Computed values

crystal, case, functional, remark, quadrupole coupling C_Q of ²H [MHz], field-gradient asymmetry η
amorphous InGaZnO4 (cooled at 270 K/ps), "H atom (of a hydroxyl; nearest O at 0.982 and 2.33 Å; its O has Ga at 1.93 Å (which has 4 O), Ga at 2.05 Å (5 O), In at 2.57 Å (5 O)) at interstitial H (charge +1; as a hydroxyl; nearest metals Ga at 2.3 Å, Ga at 2.5 Å, In at 3.2 Å, Ga at 3.4 Å and In at 3.5 Å)", HSE06 on r2SCAN geometries, "such values missed their lab check, which had only other elements; a learned potential made the glass; includes a lasting rearrangement of the glass", 0.252, 0.07